{"compound": "the reaction Ru(acac)2* → Ru(acac)* + acac* on Ru(0001)", "system": "acac: acetylacetonate", "method": "optB88-vdW//rev-vdW-DF2", "remark": "this method puts whole depositions too far uphill", "reaction energy (each species adsorbed separately) [eV]": 0.10}
{"compound": "a shorted capacitor of tetragonal (P4mm) PbTiO3 (001) between Ir-ended IrAl(001) electrodes", "system": "16 cation planes thick, ending in TiO2 below and PbO above, CsCl-type IrAl strained to fit the film, abrupt single-domain model, polarized toward the top interface", "method": "PBEsol with a finer k-mesh on r²SCAN+rVV10 geometries", "remark": "the same calculation in HSE06 missed its lab check; the electrode is strained by up to 8.3%", "electron barrier (interface that the polarization points away from) [eV]": 0.68, "electron barrier (interface that the polarization points toward) [eV]": 0.65, "hole barrier (interface that the polarization points away from) [eV]": 1.02, "hole barrier (interface that the polarization points toward) [eV]": 1.05}
{"compound": "monoclinic (P21/c) Hf0.75Zr0.25O2 with Ba on 3.12% of the cation sites and compensating vacancies on 1.56% of the O sites", "system": "stress-free, one quasi-random Hf23Zr8BaO63 cell", "method": "r²SCAN+rVV10", "effective coordination number of Ba": 5.8, "mean bond length of Ba [Å]": 2.543, "effective coordination number of Hf": 6.7, "mean bond length of Hf [Å]": 2.125, "effective coordination number of Zr": 6.6, "mean bond length of Zr [Å]": 2.137}
{"compound": "c-silicon", "system": "interstitial C next to As at a substitutional site, charge 0, spin 1/2, about Cs symmetry, nucleus: Si with 1 C at 1.86 Å and 3 Si at 2.32 to 2.43 Å, 1.86 Å from the atom with the most spin", "method": "r²SCAN on HSE06 geometries", "remark": "sensitive to the k-mesh; the isotropic part lacks core polarization", "isotropic ²⁹Si hyperfine coupling a [MHz]": 32.6, "axial ²⁹Si hyperfine coupling b (A∥ = a + 2b) [MHz]": -0.72}
{"compound": "tetragonal In3Ir", "space_group": "P42/mnm, tetragonal", "system": "r2SCAN structure", "method": "r2SCAN", "product ρλ of resistivity and mean free path (constant mean free path, along a) [×10⁻¹⁶ Ω m²]": 55.6, "product ρλ of resistivity and mean free path (constant mean free path, along c) [×10⁻¹⁶ Ω m²]": 42.3, "product ρλ of resistivity and mean free path (constant mean free path, from the conductivity's mean over directions) [×10⁻¹⁶ Ω m²]": 50.3}
{"compound": "monoclinic IGZO", "space_group": "P2/m, monoclinic", "system": "vacancy on the Ga sublattice, with its cations ordered, in its lowest form at each charge", "method": "r2SCAN", "remark": "not checked against measurements", "lowest principal value of the elastic dipole (positive if it expands the crystal) (charge -3, Fermi level at the valence band top) [eV]": -4.4, "middle principal value of the elastic dipole (positive if it expands the crystal) (charge -3, Fermi level at the valence band top) [eV]": 7.5, "highest principal value of the elastic dipole (positive if it expands the crystal) (charge -3, Fermi level at the valence band top) [eV]": 13.0}
{"compound": "N2H4 adsorbed on Mo(110) precovered with 10.7 O per nm²", "system": "1.12 nm² cell", "method": "rev-vdW-DF2", "remark": "the layer has a lower arrangement that the search missed", "shortest bond from adsorbate N to surface Mo [Å]": 2.29, "N-H bond length within the adsorbate [Å]": 1.03, "N-N bond length within the adsorbate [Å]": 1.46}
{"compound": "gas-phase reaction InMe2(dmp) → InMe2 + dmp", "system": "dmp: 3-dimethylaminopropyl", "method": "ωB97M-V//PBE0-D3(BJ)", "remark": "not checked against measurements", "bond dissociation enthalpy at 298 K [kJ/mol]": 322.8, "Gibbs energy of reaction at 298 K and 1 bar [kJ/mol]": 257, "Gibbs energy of reaction at 500 K and 1 bar [kJ/mol]": 212, "Gibbs energy of reaction at 700 K and 1 bar [kJ/mol]": 168}
{"compound": "hexagonal aluminum nitride(10-10) surface", "space_group": "P63mc, hexagonal", "system": "wurtzite structure, 18.8 Å slab, relaxed in the 1×1 cell, cut between atomic planes 1.79 Å apart, with Al and N outermost on both sides, for the N atom 0.80 Å below the outermost atom", "method": "r2SCAN", "outward displacement from the bulk site [Å]": 0.04, "lateral displacement from the bulk site [Å]": 0.49, "Bader charge [e]": -2.42, "shortest N-Al distance [Å]": 1.812}
{"compound": "yttrium on the hafnium sublattice at the 90-degree head-to-tail (011) domain wall in Pca21-phase HfO2", "system": "a twin that exchanges b and c, by the operation (a,c,b), charge -1, defect at (0, 0, 0) of the non-polar parent's cell, one defect per 74 Å² of wall, wall moving with oxygen staying in its cation tetrahedron", "method": "r²SCAN+rVV10", "remark": "not checked against measurements; the periodic cell distorts the wall's potential step; uncorrected for its images' field, which can attract the wall", "barrier for the wall to step through the defect (easier direction) [eV]": 0.017, "barrier for the wall to step through the defect (harder direction) [eV]": 0.204, "highest overall climb for the wall to pass the defect (easier direction) [eV]": 0.257, "highest overall climb for the wall to pass the defect (harder direction) [eV]": 0.297}
{"compound": "O2_ad → 2 O_ad step on the Si-terminated IrSi(011) slab (bulk cell with b < a < c)", "method": "rev-vdW-DF2", "remark": "not checked against measurements", "reaction energy (each species adsorbed separately) [eV]": -2.28}
{"compound": "C", "space_group": "Fd-3m", "system": "interstitial As, charge +2, 1 unpaired electron", "method": "HSE06", "remark": "from a small supercell, whose images affect the defect strongly", "distance from As to C (the nearest C) [Å]": 1.74, "stretching force constant between As and C (the nearest C) [eV/Å²]": 33.3, "distance from As to C (the 2nd nearest C) [Å]": 1.75, "stretching force constant between As and C (the 2nd nearest C) [eV/Å²]": 31.3, "distance from As to C (the 3rd nearest C) [Å]": 1.76, "stretching force constant between As and C (the 3rd nearest C) [eV/Å²]": 28.7}